Calculated properties

GaInSSe in No. 156, +4.5% biaxial strain in the (0001) plane, other dimensions held / PBE+D3(BJ) / strain energy: 29.13 meV/atom / average in-plane normal stress (+ tensile, − compressive): 3.804 GPa
molybdenum rhenium sulfide MoReS₄ in No. 187, at 2 GPa / PBE+D3(BJ) / lattice parameter a: 3.112 Å / c: 11.72 Å / volumetric mass density: 6.930 g/cm³ / ⟨d_NN⟩: 2.393 Å / minimum first-shell distance around S: 2.391 Å / maximum first-shell bond length around sulfur: 2.394 Å
ordered Mg₀.₂₅Zn₀.₇₅O in No. 121, +0.75% biaxial strain in the (001) plane / PET-OMAD-S (machine-learned potential) / mean atomic volume: 11.9 Å³/atom
SnSSe in No. 186, +1.5% biaxial strain in the (0001) plane, other dimensions held / r²SCAN+D3(BJ) / calculated lowest direct bandgap: 1.236 eV
copper bismuth chloride CuBiCl₄ in No. 166 / PET-MAD-S 1.6 (machine-learned potential) (remark: without LO-TO splitting) / top zone-centre optical mode: 273 cm^-1
ZnSnO₃ (zinc metastannate) in No. 12 / PBE+D3(BJ) / calculated band gap: 1.53 eV [expt.: ZnSnO3 (phase not stated): band gap = 3.5 eV (1e+20 carriers per cm³)]
perovskite cesium calcium chloride, -1.5% biaxial strain in the (110) plane / r²SCAN+rVV10 / lowest zone-centre optic mode frequency (negative when imaginary): 52.34 cm^-1
intermetallic Cu₃Mn in No. 47, on the lattice of Cu3Zn / PBE / magnetic moment: 0.93 μB/atom